Simulation summary

## La<sub>3</sub>Mg<sub>4</sub>Zn<sub>4</sub>(100) surface (Immm), La<sub>3</sub>Mg<sub>4</sub>Zn<sub>4</sub> termination above La<sub>3</sub>Mg<sub>4</sub>Zn<sub>4</sub>
DFT (r2SCAN) results
surface formation energy: 0.96 J/m^2

## SrCaCuSi3 (Fmmm), (001) surface, ending in half a plane of Sr over 2 Si
DFT (r2SCAN) results
surface formation energy: 1.36 J/m^2